Calculated properties

Task: estimate the DFT-PBEsol result for randomly placed S atoms on N sites in TiN [Fm-3m] (12.0 per 100 lattice sites, or 24% of the N sites).
Answer: typical distance from S to the nearest S 2.95 Å, typical distance from S to the nearest N 3.04 Å, typical distance from S to the nearest Ti 2.30 Å, typical distance from N to the nearest N 3.00 Å, typical distance from N to the nearest Ti 2.02 Å and typical distance from Ti to the nearest Ti 2.80 Å